## Y12Fe6Ga [Im-3]
r²SCAN + SOC results
magnetization due to electron spin: 0.22 T

## Fr2RbCrF6 [Fm-3m]
r²SCAN + SOC results
magnetization due to electron spin: 0.18 T

## Cu2MnIn [Fm-3m]
r²SCAN + SOC results
magnetization due to electron spin: 0.80 T
expt.: saturation magnetisation 0.77 T (low temperature, T to 0 K)

## Mn15Co4Ga [P4/mmm]
r²SCAN + SOC results
magnetization due to electron spin: 1.02 T